Simulation summary

Ru on the Al site at the coincidence interface between RuAl(110) and N-terminated TiN(111), most stable site, antisite density one per 1.64 nm², cells matched 13:21 at the surfaces, in-plane twist 11.3°, TiN strains 1.7% and -1.2% / DFT-r2SCAN (remark: an idealized interface, with no sites tried inside the TiN) / shortest Ru-Ru distance from the antisite atom 2.56 Å / shortest Ru-Al distance from the antisite atom 2.89 Å / Bader charge of the Ru antisite atom 0.05 e / Hirshfeld magnetic moment of the Ru antisite atom 1.40 μB / Voronoi volume of the Ru antisite atom 13.5 Å³
AlCl3 adsorbed on the clean β-Ga2O3(010) surface, coverage 0.73 per nm², reacted: split into AlCl2 (on Ga and O) and Cl (on Ga), 1 Al-Cl bond opened / HSE06-D3//r2SCAN+rVV10 (remark: not checked against measurements; counts from the monomer, though the vapour can be largely dimers; the surface is metastable, as it has a lower form; other products may be lower) / reactive adsorption energy from the gas (negative if exothermic) -4.82 eV